Within DFT (r2SCAN), LiPaTiO5 in C2/c is found to have a bandgap (r2SCAN, SOC not included) of 3.66 eV.